Calculated properties

We ran r²SCAN on hexagonal Mo4ZnAlC2 (P-6m2) and found that its ρ × λ (worst axis) is 37.4 ×10⁻¹⁶ Ω m².

When cubic TiFeZn4 (F-43m) is calculated with r²SCAN, the ε′(633 nm) is -11 and the imaginary dielectric function ε2(633 nm) is 23.

We ran r²SCAN on monoclinic Ba(N3)Br (P21/m) and found that its average atomic basin volume of barium from Bader analysis is 25.8 Å3, its average atomic basin volume of nitrogen from Bader analysis is 14.3 Å3 and its average atomic basin volume of bromine from Bader analysis is 35.2 Å3.

We ran r²SCAN+rVV10 on Bi4VTe7 (P-3m1) and found that its 6s orbital population per Bi atom (occupied states) is 2.0, its centroid of the occupied Bi 6s PDOS (E_VBM = 0) is -11.30 eV, its 6p orbital population per Bi atom (occupied states) is 2.6, its 3d orbital population per V atom (occupied states) is 3.8, its centroid of the occupied V 3d PDOS (E_VBM = 0) is -0.84 eV and its 5s orbital population per Te atom (occupied states) is 1.9.

When orthorhombic K2LiCaBr5 (Cmc21) is calculated with r²SCAN+rVV10, the electric field gradient Vzz at Li is 0.124 ×10²¹ V/m², the quadrupole asymmetry parameter for lithium is 0.44, the magnitude of the Li quadrupole coupling constant is 0.120 MHz, the highest pure quadrupole resonance frequency of lithium is 0.062 MHz, the electric field gradient Vzz at Ca is -1.35 ×10²¹ V/m² and the quadrupole asymmetry parameter for calcium is 0.81.

When orthorhombic BaPd3In2 (Cmcm) is calculated with r²SCAN, the nearest-neighbour bond length d(Pd–In) is 2.70 Å, the dNN(Pd–Pd) is 2.75 Å and the nearest-neighbour bond length d(Ba–Pd) is 3.35 Å.

We ran r²SCAN+rVV10 on monoclinic Tl4TeSe4 (C2/m) and found that its 6s orbital population per Tl atom (occupied states) is 1.8, its EF-referenced center of mass of the occupied Tl 6s partial DOS is -4.96 eV, its 6p orbital population per Tl atom (occupied states) is 1.2, its 5s orbital population per Te atom (occupied states) is 2.0, its EF-referenced center of mass of the occupied Te 5s partial DOS is -11.69 eV and its 5p orbital population per Te atom (occupied states) is 3.2.

When Li6CuCl8 (I4/mmm) is calculated with r²SCAN+U, the critical temperature for antiferromagnetic order is 5.1 K, the mean-field transition temperature TMF is 11 K, the Curie–Weiss temperature is -7.9 K, the energy width of the spin-wave spectrum is 6.6 meV, the maximum spin-wave velocity is 4.4 km s⁻¹ and the lowest spin-wave speed c_min is 0.16 km s⁻¹.

We ran r²SCAN+U on triclinic SrFeF6 (P-1) and found that its average iron spin moment with its induced spin polarisation included is 4 μB.

When rhombohedral Sc4Pd2Zn (R-3m) is calculated with r²SCAN, the color coordinate L* is 71, the color coordinate a* is 3, the colour coordinate b* is 11 and the CIELAB chroma is 11.

When monoclinic C5H8BrCuF2NO2 (P21/m) is calculated with r²SCAN+rVV10, the single-crystal elastic constant C46 is 0.3 GPa.

When hexagonal La2ZnSi3 (P-6m2) is calculated with r²SCAN, the unscreened Drude plasma frequency ħω_p is 2.98 eV, the minimum unscreened plasma energy over polarizations is 1.84 eV, the lowest bulk plasmon energy is 13.88 eV, the LSPR quality factor −ε′/ε″ (λ = 633 nm) is 0.03, the solar absorptivity of the opaque material is 43 % and the visible light transmission (VLT) through a 10 nm film is 26 %.

We ran r²SCAN on cubic HoPdSb (F-43m) and found that its energy spacing of the two uppermost valence bands is 0.00 eV.

When tetragonal CaIr2Ga2 (P4/nmm) is calculated with r²SCAN, the nearest-neighbour bond length d(Ir–Ga) is 2.47 Å and the nearest-neighbour bond length d(Ca–Ga) is 3.20 Å.

When trigonal K3GdNb2O8 (P-3m1) is calculated with r²SCAN, the nearest-neighbour bond length d(Nb–O) is 1.79 Å, the nearest-neighbour bond length d(Gd–O) is 2.29 Å and the nearest-neighbour bond length d(K–O) is 2.48 Å.

We ran r²SCAN on orthorhombic WRhPt4 (Pmmm) and found that its Bader partial charge averaged over W sites is 1.23 e, its Bader partial charge averaged over Rh sites is 0.23 e and its Bader partial charge averaged over Pt sites is -0.37 e.

We ran r²SCAN+rVV10 shifted to the HSE06 gap on brucite Mg(OH)2 (P-3m1) and found that its direct absorption edge (α = 1 μm⁻¹) is 6.46 eV, its computed blueshift of the absorption onset from the bandgap is 0.01 eV, its direct absorption edge (α = 10 μm⁻¹) is 7.21 eV, its direct absorption coefficient at 589 nm is 0.00 per μm and its maximum theoretical PV efficiency for a 0.5-micrometer-thick absorber (direct absorption only) is 0.0 %.

When rhombohedral CaPd3V4O12 (R-3) is calculated with r²SCAN+U, the Bader partial charge averaged over Ca sites is 1.60 e, the Bader partial charge averaged over Pd sites is 1.00 e, the Bader partial charge averaged over V sites is 2.21 e and the Bader partial charge averaged over O sites is -1.12 e.

We ran r²SCAN+rVV10 on orthorhombic BaLaAgS3 (Pnma) and found that its shear elastic modulus is 25.7 GPa, its Young's modulus (Y) is 65.6 GPa, its Poisson's ratio (μ) is 0.28, its volumetric mass density is 5.12 g/cc, its bulk modulus is 48.5 GPa and its universal anisotropy is 0.59.

When triclinic SrAgF6 (P-1) is calculated with r²SCAN, the hole effective mass mh* at 2° to the [111] axis is 2.5 m_0, the hole effective mass mh* at 24° to the [10−1] axis is 8.5 m_0 and the hole effective mass mh* at 9° to the [01−1] axis is 49 m_0.

When TaFeCoNi (Pmmm) is calculated with r²SCAN, the color coordinate L* is 83, the color coordinate a* is -2, the colour coordinate b* is 2 and the CIELAB chroma is 3.

When tetragonal ScFeRh4Al2 (P4/mmm) is calculated with r²SCAN, the density of states at the Fermi level is 0.19 per eV per atom.

When hexagonal Sc3IrIn3Sn2 (P-62m) is calculated with r²SCAN, the bulk modulus K is 82 GPa.

When tetragonal LaRu2Ga2 (I4/mmm) is calculated with r²SCAN, the volumetric mass density is 8.48 g/cc.

We ran r²SCAN on hexagonal Y3Al4Ge2 (P-62m) and found that its dNN(Al–Al) is 2.71 Å, its nearest-neighbour bond length d(Al–Ge) is 2.74 Å and its nearest-neighbour bond length d(Y–Al) is 2.86 Å.

When tetragonal CuGaAl2 (P4/mmm) is calculated with r²SCAN, the density of states at the Fermi level is 0.28 per eV per atom.

When trigonal Sr2In7 (P-3m1) is calculated with r²SCAN, the R at λ = 450 nm is 65 %, the R at λ = 550 nm is 65 %, the R at λ = 633 nm is 70 % and the R at λ = 650 nm is 70 %.

We ran r²SCAN on NdRh2Si2 (I4/mmm) and found that its E_form is -1.16 eV atom⁻¹.

When C15H13N3O4 (P21) is calculated with r²SCAN+rVV10, the computed energy gap is 1.75 eV.

We ran r²SCAN on RbClO3 (R3m) and found that its E_form is -0.81 eV atom⁻¹. As measured, RbClO3 (R3m) has a formation enthalpy of -93.8 kcal/mol (298 K).

When BaOsCl6 (R-3m) is calculated with r²SCAN+rVV10, the critical temperature for antiferromagnetic order is 42 K, the mean-field transition temperature TMF is 61 K, the Curie–Weiss temperature is -77 K, the energy width of the spin-wave spectrum is 16 meV, the maximum spin-wave velocity is 8.8 km s⁻¹ and the lowest spin-wave speed c_min is 7.3 km s⁻¹.

We ran r²SCAN+U on monoclinic V(CO3)2 (P21/c) and found that its bulk modulus K is 32 GPa.